Simulation summary

## Si(100)-(2×1) with H-Si-Si-H dimers versus OH-terminated amorphous SiO₂ (4.1 groups/nm²), initial uptake of PH3 with no inhibitor, 10 Pa precursor partial pressure
transition-state theory on r2SCAN+rVV10 (no better than guessing on published processes) results
remark: this method missed its lab check on sticking probabilities; first steps on ideal surfaces, not a film's selectivity; one patch of a glass that a learned potential made; the limits are for a further step that takes 1 s or no time; the slab has a lower form; this approach missed its lab check on selectivity
lower bound of the common logarithm of the H-terminated Si to SiO₂ uptake-rate ratio at T = 400 °C: 3.8
lower bound of the common logarithm of the H-terminated Si to SiO₂ uptake-rate ratio at T = 500 °C: 1.9
lower bound of the common logarithm of the H-terminated Si to SiO₂ uptake-rate ratio at T = 600 °C: 0.2
upper limit on the base-10 logarithm of the ratio of precursor uptake rates on hydrogen-passivated silicon versus SiO₂ at 400 °C: 7.7
upper limit on the base-10 logarithm of the ratio of precursor uptake rates on hydrogen-passivated silicon versus SiO₂ at 500 °C: 7.8
upper limit on the base-10 logarithm of the ratio of precursor uptake rates on hydrogen-passivated silicon versus SiO₂ at 600 °C: 7.0